{"formula": "Zr5Al3N", "sg": "No. 193", "xc": "r2SCAN, harmonic", "r2SCAN-calculated lowest optical vibrational frequency at Γ (minus sign for imaginary modes) [cm^-1]": 22, "max. phonon frequency at q = 0 (r2SCAN, without NAC) [cm^-1]": 570, "lowest phonon frequency at cell-doubling wave vectors from r2SCAN (negative values denote imaginary modes) [cm^-1]": 30, "r2SCAN most negative phonon frequency (0 if no imaginary modes) [cm^-1]": 0, "maximum phonon frequency (r2SCAN) [cm^-1]": 570, "r²SCAN mean phonon frequency [cm^-1]": 222}
{"formula": "SrTl7", "sg": "No. 225", "xc": "r2SCAN, harmonic", "r2SCAN-calculated lowest optical vibrational frequency at Γ (minus sign for imaginary modes) [cm^-1]": -5, "max. phonon frequency at q = 0 (r2SCAN, without NAC) [cm^-1]": 114, "lowest phonon frequency at cell-doubling wave vectors from r2SCAN (negative values denote imaginary modes) [cm^-1]": -1, "maximum phonon frequency (r2SCAN) [cm^-1]": 114}
{"formula": "Ga3VO7", "sg": "No. 160", "xc": "r2SCAN, harmonic", "r2SCAN-calculated lowest optical vibrational frequency at Γ (minus sign for imaginary modes) [cm^-1]": 37, "max. phonon frequency at q = 0 (r2SCAN, without NAC) [cm^-1]": 1014, "lowest phonon frequency at cell-doubling wave vectors from r2SCAN (negative values denote imaginary modes) [cm^-1]": 54, "r2SCAN most negative phonon frequency (0 if no imaginary modes) [cm^-1]": 0, "maximum phonon frequency (r2SCAN) [cm^-1]": 1042, "r²SCAN mean phonon frequency [cm^-1]": 398}
{"formula": "BaFe2O4 (barium monoferrite)", "sg": "No. 36", "xc": "harmonic phonons (r2SCAN, with PBEsol+U's Born charges)", "r2SCAN-calculated lowest optical vibrational frequency at Γ (minus sign for imaginary modes) [cm^-1]": 65, "max. phonon frequency at q = 0 (r2SCAN, without NAC) [cm^-1]": 759, "lowest phonon frequency at cell-doubling wave vectors from r2SCAN (negative values denote imaginary modes) [cm^-1]": 42, "r2SCAN most negative phonon frequency (0 if no imaginary modes) [cm^-1]": 0, "maximum phonon frequency (r2SCAN) [cm^-1]": 773, "r²SCAN mean phonon frequency [cm^-1]": 316}
{"formula": "YInS3", "sg": "No. 62", "case": "element: In", "xc": "r2SCAN, harmonic", "r2SCAN-calculated lowest optical vibrational frequency at Γ (minus sign for imaginary modes) [cm^-1]": 59, "max. phonon frequency at q = 0 (r2SCAN, without NAC) [cm^-1]": 322, "lowest phonon frequency at cell-doubling wave vectors from r2SCAN (negative values denote imaginary modes) [cm^-1]": 33, "r2SCAN most negative phonon frequency (0 if no imaginary modes) [cm^-1]": 0, "maximum phonon frequency (r2SCAN) [cm^-1]": 327, "r²SCAN mean phonon frequency [cm^-1]": 186}
{"formula": "HgIn2GeAs4", "sg": "No. 121", "xc": "r2SCAN+rVV10, harmonic", "r2SCAN-calculated lowest optical vibrational frequency at Γ (minus sign for imaginary modes) [cm^-1]": 35, "max. phonon frequency at q = 0 (r2SCAN, without NAC) [cm^-1]": 260, "lowest phonon frequency at cell-doubling wave vectors from r2SCAN (negative values denote imaginary modes) [cm^-1]": 28, "r2SCAN most negative phonon frequency (0 if no imaginary modes) [cm^-1]": 0, "maximum phonon frequency (r2SCAN) [cm^-1]": 264, "r²SCAN mean phonon frequency [cm^-1]": 148}
{"formula": "CsMg4P3", "sg": "No. 123", "case": "element: Mg", "xc": "r2SCAN, harmonic", "r2SCAN-calculated lowest optical vibrational frequency at Γ (minus sign for imaginary modes) [cm^-1]": 41, "max. phonon frequency at q = 0 (r2SCAN, without NAC) [cm^-1]": 364, "lowest phonon frequency at cell-doubling wave vectors from r2SCAN (negative values denote imaginary modes) [cm^-1]": 28, "r2SCAN most negative phonon frequency (0 if no imaginary modes) [cm^-1]": 0, "maximum phonon frequency (r2SCAN) [cm^-1]": 411, "r²SCAN mean phonon frequency [cm^-1]": 216}
{"formula": "La3AlO", "sg": "No. 221", "xc": "r2SCAN+rVV10, harmonic", "r2SCAN-calculated lowest optical vibrational frequency at Γ (minus sign for imaginary modes) [cm^-1]": 91, "max. phonon frequency at q = 0 (r2SCAN, without NAC) [cm^-1]": 361, "lowest phonon frequency at cell-doubling wave vectors from r2SCAN (negative values denote imaginary modes) [cm^-1]": 47, "r2SCAN most negative phonon frequency (0 if no imaginary modes) [cm^-1]": 0, "maximum phonon frequency (r2SCAN) [cm^-1]": 383, "r²SCAN mean phonon frequency [cm^-1]": 162}
{"formula": "Na2HgF6", "sg": "No. 58", "xc": "harmonic phonons (r2SCAN, with PBEsol's Born charges)", "r2SCAN-calculated lowest optical vibrational frequency at Γ (minus sign for imaginary modes) [cm^-1]": 46, "max. phonon frequency at q = 0 (r2SCAN, without NAC) [cm^-1]": 493, "lowest phonon frequency at cell-doubling wave vectors from r2SCAN (negative values denote imaginary modes) [cm^-1]": 25, "r2SCAN most negative phonon frequency (0 if no imaginary modes) [cm^-1]": 0, "maximum phonon frequency (r2SCAN) [cm^-1]": 495, "r²SCAN mean phonon frequency [cm^-1]": 224}
{"formula": "Ta5N6", "sg": "No. 193", "xc": "r2SCAN, harmonic", "r2SCAN-calculated lowest optical vibrational frequency at Γ (minus sign for imaginary modes) [cm^-1]": 86, "max. phonon frequency at q = 0 (r2SCAN, without NAC) [cm^-1]": 682, "lowest phonon frequency at cell-doubling wave vectors from r2SCAN (negative values denote imaginary modes) [cm^-1]": 53, "r2SCAN most negative phonon frequency (0 if no imaginary modes) [cm^-1]": 0, "maximum phonon frequency (r2SCAN) [cm^-1]": 682, "r²SCAN mean phonon frequency [cm^-1]": 377}
{"formula": "YMgIn", "sg": "No. 189", "xc": "r2SCAN, harmonic", "r2SCAN-calculated lowest optical vibrational frequency at Γ (minus sign for imaginary modes) [cm^-1]": 94, "max. phonon frequency at q = 0 (r2SCAN, without NAC) [cm^-1]": 277, "lowest phonon frequency at cell-doubling wave vectors from r2SCAN (negative values denote imaginary modes) [cm^-1]": 46, "r2SCAN most negative phonon frequency (0 if no imaginary modes) [cm^-1]": 0, "maximum phonon frequency (r2SCAN) [cm^-1]": 285, "r²SCAN mean phonon frequency [cm^-1]": 146}
{"formula": "GaVO4 (gallium orthovanadate)", "sg": "No. 63", "case": "element: Ga", "xc": "r2SCAN, harmonic", "r2SCAN-calculated lowest optical vibrational frequency at Γ (minus sign for imaginary modes) [cm^-1]": 158, "max. phonon frequency at q = 0 (r2SCAN, without NAC) [cm^-1]": 963, "lowest phonon frequency at cell-doubling wave vectors from r2SCAN (negative values denote imaginary modes) [cm^-1]": 90, "r2SCAN most negative phonon frequency (0 if no imaginary modes) [cm^-1]": 0, "maximum phonon frequency (r2SCAN) [cm^-1]": 1032, "r²SCAN mean phonon frequency [cm^-1]": 418}
{"formula": "CoGa2Al6", "sg": "No. 2", "xc": "r2SCAN, harmonic", "r2SCAN-calculated lowest optical vibrational frequency at Γ (minus sign for imaginary modes) [cm^-1]": 36, "max. phonon frequency at q = 0 (r2SCAN, without NAC) [cm^-1]": 422, "lowest phonon frequency at cell-doubling wave vectors from r2SCAN (negative values denote imaginary modes) [cm^-1]": -55, "r2SCAN most negative phonon frequency (0 if no imaginary modes) [cm^-1]": -55, "maximum phonon frequency (r2SCAN) [cm^-1]": 422}
{"formula": "MoAlSi", "sg": "No. 153", "xc": "r2SCAN, harmonic", "r2SCAN-calculated lowest optical vibrational frequency at Γ (minus sign for imaginary modes) [cm^-1]": 120, "max. phonon frequency at q = 0 (r2SCAN, without NAC) [cm^-1]": 409, "lowest phonon frequency at cell-doubling wave vectors from r2SCAN (negative values denote imaginary modes) [cm^-1]": 82, "r2SCAN most negative phonon frequency (0 if no imaginary modes) [cm^-1]": 0, "maximum phonon frequency (r2SCAN) [cm^-1]": 440, "r²SCAN mean phonon frequency [cm^-1]": 274}
{"formula": "Ti10Ge3As3", "sg": "P-62m", "xc": "r2SCAN, harmonic", "r2SCAN-calculated lowest optical vibrational frequency at Γ (minus sign for imaginary modes) [cm^-1]": 100, "max. phonon frequency at q = 0 (r2SCAN, without NAC) [cm^-1]": 374, "lowest phonon frequency at cell-doubling wave vectors from r2SCAN (negative values denote imaginary modes) [cm^-1]": 51, "r2SCAN most negative phonon frequency (0 if no imaginary modes) [cm^-1]": 0, "maximum phonon frequency (r2SCAN) [cm^-1]": 374, "r²SCAN mean phonon frequency [cm^-1]": 214}
{"formula": "PbSe2 (lead diselenide)", "sg": "No. 227", "xc": "r2SCAN, harmonic", "r2SCAN-calculated lowest optical vibrational frequency at Γ (minus sign for imaginary modes) [cm^-1]": 22, "max. phonon frequency at q = 0 (r2SCAN, without NAC) [cm^-1]": 171, "lowest phonon frequency at cell-doubling wave vectors from r2SCAN (negative values denote imaginary modes) [cm^-1]": 16, "r2SCAN most negative phonon frequency (0 if no imaginary modes) [cm^-1]": 0, "maximum phonon frequency (r2SCAN) [cm^-1]": 177, "r²SCAN mean phonon frequency [cm^-1]": 103}